[r2SCAN meta-GGA] CrMoW in P3m1, No. 156, neutral missing W atom (VW) (14-fold site), 36-atom cell, from the pure elements: E_f = 3.86 eV
[DFT (PBEsol)] In6N2P3Sb in Pm, No. 6, neutral missing N atom (VN) (site 1 of 2), 24-atom cell, from the pure elements: E_f = -0.04 eV